{"compound": "amorphous phase of InGaZnO4 (270 K/ps quench)", "system": "In atom (bonded to 6 O; 3.59 Å from the defect) at an O vacancy (charge +2; the missing O was bonded to 1 In, 1 Ga and 2 Zn; nearest metals Zn at 1.6 Å, In at 2.3 Å, Zn at 2.3 Å, Ga at 2.7 Å and In at 3.4 Å)", "method": "HSE06 on r2SCAN geometries", "remark": "such values missed their lab check, which had only other elements; a learned potential made the glass", "quadrupole coupling C_Q of ¹¹⁵In [MHz]": 177}